DFT results

At the SCAN+rVV10 level, Ta5WTiC7 [R3m] (remark: doubtful: it includes the strain energy of another functional's geometry) shows an E$_{f}$ of -0.6 eV atom⁻¹.
At the rVV10 level, Te$_{4}$As$_{3}$PS$_{2}$ [Cm, #8] shows an E$_{f}$ of 0.0 eV atom⁻¹.
According to SevenNet-0 (machine-learned potential), Sr4Ca2SSe3Te2 [C2/m] has an E$_{f}$ of -1.9 eV atom⁻¹.
At the PET-MAD-S 1.6 (machine-learned potential) level, ZnCdSe2 [Pmn21] shows an E$_{f}$ of -0.8 eV atom⁻¹.
At the mBEEF level, Ca4PdAg [P4/mcc] (remark: doubtful: it includes the strain energy of another functional's geometry) shows an E$_{f}$ of -0.4 eV atom⁻¹.
According to PET-OMAD-S (machine-learned potential), Ru$_{2}$Si [C2/m, #12] has an E$_{f}$ of -0.4 eV atom⁻¹.
According to hybrid DFT (HSE06), BaAg$_{2}$SiSe$_{2}$Te$_{2}$ [Fmm2, #42] has an E$_{f}$ of -0.8 eV atom⁻¹.
At the DFT (LDA) level, Hf$_{2}$W$_{2}$C$_{3}$Si [P6$_{3}$/mmc, #194] (remark: doubtful: it includes the strain energy of another functional's geometry) shows an E$_{f}$ of -0.4 eV atom⁻¹.
At the DFT-PBEsol level, Cu$_{8}$Ni$_{4}$InSn$_{3}$ [I4mm, #107] shows an E$_{f}$ of -0.1 eV atom⁻¹.
According to optB86b-vdW, a 2D sheet of Cu$_{2}$MoSe$_{4}$ [I$\bar{4}$2m, #121] (1-layer) (remark: doubtful: it includes the strain energy of another functional's geometry) has an E$_{f}$ of -0.2 eV atom⁻¹.
At the DFT-PBEsol level, zircon-type ScAsO4 [I41/amd] shows an E$_{f}$ of -2.3 eV atom⁻¹.
At the rMS-RPBEl level, Rh$_{3}$Cu$_{5}$ [Cmmm, #65] (remark: doubtful: it includes the strain energy of another functional's geometry) shows an E$_{f}$ of 0.1 eV atom⁻¹.
At the PET-OMat-S (machine-learned potential) level, ordered Zr$_{0.5}$Ti$_{1.5}$CoNiGe$_{2}$ [Pm, #6] shows an E$_{f}$ of -0.7 eV atom⁻¹.
According to rev-vdW-DF2, ordered HfSe$_{0.5}$Te$_{1.5}$ [P$\bar{3}$m1, #164] has an E$_{f}$ of -1.0 eV atom⁻¹.
According to SCAN, Ta$_{2}$NbW$_{13}$ [Amm2, #38] (remark: doubtful: it includes the strain energy of another functional's geometry) has an E$_{f}$ of 0.0 eV atom⁻¹.
According to revTPSS, ordered MgAl$_{0.5}$Ga$_{1.5}$Te$_{4}$ [C2, #5] (remark: doubtful: it includes the strain energy of another functional's geometry) has an E$_{f}$ of -0.5 eV atom⁻¹.
According to DFT (r2SCAN), MgMnIn4S8 [R3m] (remark: doubtful: it includes the strain energy of another functional's geometry) has an E$_{f}$ of -0.9 eV atom⁻¹.
According to DFT (LDA), MnPt$_{3}$O$_{8}$ [R$\bar{3}$m, #166] (remark: not the ground state) has an E$_{f}$ of -1.0 eV atom⁻¹.
According to DFT-PBEsol, CaSnZn$_{2}$O$_{4}$ [Pmm2, #25] has an E$_{f}$ of -1.7 eV atom⁻¹.
At the optPBE-vdW level, PtAg3Zn4 [P4/mmm] (remark: doubtful: it includes the strain energy of another functional's geometry) shows an E$_{f}$ of -0.1 eV atom⁻¹.
According to r2SCAN+D3(BJ), ordered KAlSe$_{0.5}$S$_{0.5}$Te [C2, #5] (remark: doubtful: it includes the strain energy of another functional's geometry) has an E$_{f}$ of -1.1 eV atom⁻¹.
At the r2SCAN+SOC level, ScAuAg [I4mm, #107] (remark: doubtful: it includes the strain energy of another functional's geometry) shows an E$_{f}$ of -0.6 eV atom⁻¹.
At the rev-vdW-DF2 level, Ta5S8 [C2/m] shows an E$_{f}$ of -1.2 eV atom⁻¹.
At the DFT (r2SCAN) level, CdGaAsS [R3m, #160] shows an E$_{f}$ of -0.6 eV atom⁻¹.